Simulation summary

## Q³ α-cristobalite SiO₂(101) surface (4.9 SiOH nm⁻²), band of the torsion of OH bonded to Si (one mode per cell) at the reacting site before the step O-HfCl3* + iPrOH → O-HfCl2(OiPr)* + HCl (earlier: HfCl4 binds at O-H and loses Cl as HCl), 1.6 nm² per periodic cell
GGA-PBEsol results
remark: not checked against measurements
out-of-plane IR intensity per cell: 4.5 km/mol